We ran r2SCAN+rVV10 on DySbI6 (space group C2) and found that its electron mass within layers is 1.8 m_e, its electron density of states mass is 2.4 m_e, its effective density of conduction states at 300 K is 9.3e+19 per cm³, its distance to the next conduction band is 0.19 eV, its hole mass is 1.2 m_e and its hole mass within layers is 1.1 m_e.